We ran DFT (PBEsol) on Ba1 Mg2 S2 Se1 [Immm] (uniaxially strained by -3% along [001]) and found that its total energy per atom referenced to zero strain is 6.072 meV/atom and its σ (uniaxial, tension positive) is -2.796 GPa.

We ran PET-MAD-S 1.6 (machine-learned potential) on Si1 Zn2 [Fm-3m] ((001) biaxial strain, ε = -2%) and found that its total energy per atom referenced to zero strain is 3.660 meV/atom and its average in-plane stress (σ_xx + σ_yy)/2 (tensile > 0) is -1.798 GPa.

When F2 H1 K3 [Immm] is calculated with RS-DDH, the calculated minimum vertical band gap is 8.242 eV.

When Ag1 H1 Se1 [Aem2] ((100) biaxial strain, ε = +2%) is calculated with rVV10, the lowest zone-center optical phonon frequency (negative if imaginary) is 47.54 cm^-1.